Computed values

CeCd3 (I4/mmm); LDA; magnetic moment: 0.20 Bohr magnetons per atom